Calculations on a film with its surfaces parallel to the (001) planes of SrNi₄P₂ (about 9 Å thick (on the ordered crystal's own axes)) with HSE06 yield a calculated band gap of 0.00 eV. Calculations on GeSeS in Pc with r2SCAN+D3(BJ) yield a lattice constant a of 6.250 Å, a lattice constant b of 8.329 Å, a lattice constant c of 6.140 Å, a density of 3.901 g/cm³, a mean distance to the nearest neighbour of 2.274 Å and a β of the conventional cell of 101.9 °. As measured, GeSeS (α) has a density of 4 g/cm³. Calculations on a nickel atom occupying an aluminum lattice site in Ag₇Al in P4/mmm, tetragonal (1 in 4) with r2SCAN+rVV10 yield a density of states within about 0.4 eV of the Fermi level of 0.330 states/eV per atom. Calculations on the (001) surface of K2TlBr3 in Immm (7.0 Å film) with PBEsol yield an electron affinity of 1.48 eV.